Simulation summary

When the Ni2Zr5(001) surface (space group C2/c, monoclinic) (9.3 Å slab) is calculated with GGA-PBEsol, the work function is 3.74 eV.
When the SnTi5(100) surface (space group Cmmm, orthorhombic) (6.0 Å slab) is calculated with HSE, the work function is 3.80 eV.
We ran r2SCAN+rVV10 on the Mg3Zr4(0001) surface (space group P63/m, hexagonal) (7.5 Å slab) and found that its work function is 4.07 eV.
When the (110) surface of C54 TiGe2 (space group Fddd) (6.5 Å film) is calculated with r²SCAN, the work function is 4.62 eV.
We ran GGA-PBEsol on the Ba3Ge2In2(100) surface (space group Immm, orthorhombic) (4.5 Å slab) and found that its work function is 2.74 eV.
When the Co4MnNi8(100) surface (space group C2/m, monoclinic) (7.8 Å slab) is calculated with GGA-PBEsol, the work function is 4.57 eV.
When the Ge3RuSr(100) surface (space group I4mm, tetragonal) (11.1 Å slab) is calculated with GGA-PBEsol, the work function is 3.87 eV.
When the LiPSr(11-20) surface (space group P-6m2, hexagonal) (4.2 Å slab) is calculated with LDA (remark: doubtful), the work function is 2.18 eV.
We ran HSE03 on the Al6Rh5Ru(001) surface (space group Immm, orthorhombic) (6.3 Å slab) (remark: doubtful) and found that its work function is 4.68 eV.
When the (11-20) surface of InSnSb (space group R3m) (4.2 Å film) is calculated with r²SCAN, the work function is 4.56 eV.
When the (100) surface of TiBi2 (space group Fddd) (4.3 Å film) is calculated with GGA-PBEsol, the work function is 4.34 eV.
We ran HSE12s on the (10-11) surface of Mo2Al (space group P-3m1) (4.4 Å film) and found that its work function is 3.80 eV.
We ran HSEsol on the Al4Ni3Rh(110) surface (space group P4/mmm, tetragonal) (8.2 Å slab) and found that its work function is 4.87 eV.
We ran LDA on the IrNi5Zn4(101) surface (space group P4/mmm, tetragonal) (7.8 Å slab) and found that its work function is 4.05 eV.
When the (001) surface of HfTaGe (space group I4/mmm) (14.6 Å film) is calculated with HSE (remark: doubtful), the work function is 3.17 eV.
When the F2Fe(100) surface (space group C2/m, monoclinic) (7.7 Å slab) is calculated with LDA (remark: not the ground state), the work function is 6.14 eV.